GFN1-xTB (tight binding) predicts that tin silicide (SnSi$_{11}$) [P-4m2] (biaxially strained by +3% in the (001) plane) has an atomic volume of 23.4 Å³ per atom.

PBE gives In2Cu [Fm-3m] an atomic volume of 21.9 Å³ per atom.